{"compound": "theta-Al2O3", "system": "Ga–Hf complex (Ga_Al–Hf_Al), minimum-energy configuration at every charge state", "method": "HSE06", "remark": "not checked against measurements", "ΔEf (q = -1, EF = E_VBM) at a hydrostatic volume change ΔV/V0 = -1.5% [meV]": 262, "ΔEf (q = -1, EF = E_VBM) at a hydrostatic volume change ΔV/V0 = +1.5% [meV]": -257, "ΔE_form (-2% biaxial strain, (001) plane, q = -1, EF at VBM) [meV]": 420, "change in defect formation energy at -1% strain under uniaxial stress along [100], charge state -1, Fermi level at the VBM [meV]": 27, "change in defect formation energy at +1% strain under uniaxial stress along [100], charge state -1, Fermi level at the VBM [meV]": -22}
{"compound": "TaS3", "space_group": "C2/m", "system": "r2SCAN structure, axes b < c < a", "method": "HSE06 + Boltzmann transport with a constant mean free path", "remark": "the same calculation in r2SCAN missed its lab check; without dispersion, so weakly bound layers or chains may lie too far apart; the mean Hall coefficient's sign depends on the scattering that is assumed; may not be converged; so anisotropic that a polycrystal's value can lie far from the mean; numerically unsure, as it hardly conducts in one direction", "single-band carrier concentration at 295 K from the absolute value of the mean RH [×10²² cm⁻³]": 0.662}